| Formula | Symmetry | Case | Theory | Remark | Result |
|---|---|---|---|---|---|
| BiSbTe₃ | Cm | - | DFT (LDA) | doubtful | density of states within about 0.2 eV of the Fermi energy 0.054 states/eV per atom |
| TiSnTaTe₆ | - | atomically thin sheet | DFT (LDA) | - | density of states within about 0.2 eV of the Fermi energy 0.375 states/eV per atom |
| Si₇C₃ | Imm2 | at a pressure of 16 GPa | DFT-PBE | - | density of states within about 0.2 eV of the Fermi energy 0.257 states/eV per atom |
| TiNbMoSi₆ | P2 | under biaxial strain of +2.4% in the (001) plane, other dimensions fixed | DFT-PBEsol | - | density of states within about 0.2 eV of the Fermi energy 0.343 states/eV per atom; strain energy per atom 22.51 meV/atom; mean in-plane stress σ_∥ (positive = tensile) 10.52 GPa |